Pt4Ag (R-3m) was studied in r²SCAN, where its magnetic moment per atom equals 0.00 μB per atom.
Within r²SCAN, tetragonal Ag8 Al7 Ga1 S16 (I-4, no. 82) is found to have a magnetic moment per atom of 0.00 μB per atom.
cubic Ag1 Se2 (Pa-3, no. 205) was studied in r2SCAN+rVV10, where its magnetic moment per atom equals 0.00 μB per atom.
Within r2SCANh, monoclinic Mo1 O32 V8 Y7 (C2, no. 5) (remark: the magnetic order is undecided) is found to have a magnetic moment per atom of 0.02 μB per atom.
monoclinic As1 Ge1 (C2/m, no. 12) was studied in HSE06+D3, where its magnetic moment per atom equals 0.00 μB per atom.
monoclinic As1 P3 Sn2 Zn2 (C2, no. 5) was studied in r²SCAN, where its magnetic moment per atom equals 0.00 μB per atom.
trigonal Li2 N2 Sn1 (P-3m1, no. 164) was studied in r²SCAN, where its magnetic moment per atom equals 0.00 μB per atom.
Within r²SCAN, Ca2Nb8O11 (I4/mmm) is found to have a magnetic moment per atom of 0.00 μB per atom.
tetragonal Ag1 Al1 Te4 Zn2 (I-42m, no. 121) was studied in r2SCAN+rVV10, where its magnetic moment per atom equals 0.00 μB per atom.
Within HSE06+D3, tetragonal Ga4 Sb2 Sn1 Te1 (P-42m, no. 111) is found to have a magnetic moment per atom of 0.00 μB per atom.
trigonal Al1 In32 O72 Sc15 (P3, no. 143) was studied in r²SCAN, where its magnetic moment per atom equals 0.00 μB per atom.
Within r2SCAN+rVV10, orthorhombic Cu1 Ga1 Se2 (Pna21, no. 33) is found to have a magnetic moment per atom of 0.00 μB per atom.
Within r²SCAN, trigonal O2 Sn1 (P3221, no. 154) is found to have a magnetic moment per atom of 0.00 μB per atom.
Within r²SCAN, cadmoindite (CdIn2S4) is found to have a magnetic moment per atom of 0.00 μB per atom.
Within r2SCAN+rVV10, Cd5TeSe4 (R3m) is found to have a magnetic moment per atom of 0.00 μB per atom.
triclinic Hf14 Mo1 O32 Zr1 (P1, no. 1) was studied in r²SCAN (remark: the magnetic order is undecided), where its magnetic moment per atom equals 0.04 μB per atom.